Simulation summary

[r2SCAN] underdense amorphous InGaZnO4 of density 5.53 g/cm³, In atom (with a share of the trapped electrons; neighbours O at 2.02, 2.21 and 2.32 Å; nearest metal Zn at 2.43 Å; 2.98 Å from the defect) at an O vacancy holding one H (charge -1; as H on metal; the missing O was bonded to 3 In and 1 Ga; nearest metals Ga at 1.9 Å, In at 2.6 Å, In at 2.7 Å, In at 3.1 Å and Ga at 3.2 Å) (remark: a learned potential made the glass; metals trap two of the electrons, and in HSE06 such forms are almost never as stable as charge +1; includes a lasting rearrangement of the glass): change in s-orbital occupation in the atomic sphere relative to the same atom in the defect-free structure = 0.23